First-principles data

Ag2ScGaSSe3 [P1] by HSE06 -> formation energy from the elements -0.89 eV per atom
CdMnV [#107] by optB88-vdW -> formation energy from the elements 0.11 eV per atom
Ti5V [P-62m] by optB88-vdW (remark: doubtful: it includes the strain energy of another functional's geometry) -> formation energy from the elements 0.07 eV per atom
Mg4HgS2Se3 [R3m] by r2SCAN+rVV10 -> formation energy from the elements -1.28 eV per atom
Bi<sub>2</sub>Li<sub>2</sub>O<sub>2</sub>SSe [#99] by BEEF-vdW -> formation energy from the elements -1.15 eV per atom
InAl3Te4 [P63mc] by rVV10 -> formation energy from the elements -0.35 eV per atom
MgBa<sub>2</sub>S<sub>2</sub>Br<sub>2</sub> [#139] by rev-vdW-DF2 -> formation energy from the elements -2.18 eV per atom
InZnLaSr [#216] by HSE06 -> formation energy from the elements -0.40 eV per atom